Calculated properties

amorphous In-Ga-Zn oxide (In:Ga:Zn = 2:1:3), O atom (neighbours Zn at 1.95 Å (which has 4 O), In at 2.12 Å (6 O), In at 2.22 Å (6 O), Zn at 2.26 Å (6 O)), defect-free, quenched sample 3, 1 eV broadening, energy scale calibrated to ZnO's measured peak by r2SCAN with a full core hole (remark: such values missed their lab check; a learned potential made the glass) → onset energy of the oxygen K-edge NEXAFS spectrum at the 0.25 Mb level 531.68 eV, centroid energy of the O K-edge absorption spectrum between 528 and 548 eV 538.31 eV, E_peak (O K-edge XAS, peak 1 of 3) 533.4 eV, position of the 2nd of 3 oxygen K-edge absorption peaks 536.9 eV, O K-edge absorption peak energy (3rd of 3 peaks) 546.4 eV
gallium zinc oxide (amorphous, 5 Ga per 1 Zn), Ga atom (with a share of the trapped electrons; neighbours O at 1.88, 1.90 and 1.97 Å; nearest metal Ga at 2.49 Å; 1.21 Å from the defect) at an O vacancy (charge 0; the missing O was bonded to 3 Ga; nearest metals Ga at 1.2 Å, Ga at 1.7 Å, Ga at 2.6 Å, Ga at 3.1 Å and Ga at 3.1 Å) by HSE06 ΔSCF on r2SCAN geometries (remark: not checked against measurements; a learned potential made the glass; includes a lasting rearrangement of the glass) → ΔBE(Ga 2p) relative to the Ga mean in the defect-free film -0.29 eV
reaction Cu(P(CH3)3)(Cp)* → Cu(cyclo[CCHCHCHCH])(P(CH3)3)* + H* on Al-terminated θ-CuAl2(001) precovered with 21.9 Cu per nm², lateral cell area: 1.83 nm² by harmonic transition-state theory on rev-vdW-DF2 (remark: this method missed its lab check on clean surfaces' barriers; an adsorbate's ring lies on the surface, and has nearly left its metal; it may split as it lands; the layer has a lower arrangement that the search missed; the surface itself rearranges; the layer is metastable; may be too fast, as any rise to the separated fragments isn't counted) → log10 k_fwd (s⁻¹) at 200 °C 0.3, log10 k_fwd (s⁻¹) at 300 °C 2.5, log10 k_fwd (s⁻¹) at 400 °C 4.0
ZrCp(NMe2)3 adsorbed on bare TiN(111), ending in Ti, coverage 0.68 × 10¹⁴ cm⁻², molecular state by r2SCAN+rVV10 (remark: the slab's magnetism is unchecked; the slab's magnetism is probably much exaggerated; at best metastable, as a reacted form is lower in r2SCAN+rVV10) → shortest N-Ti bond length between adsorbate and surface 2.19 Å, shortest H-Ti bond length between adsorbate and surface 2.14 Å, largest change in Zr-N bond length on adsorption 0.246 Å, largest change in Zr-C bond length on adsorption 0.101 Å, largest change in C-H bond length on adsorption 0.027 Å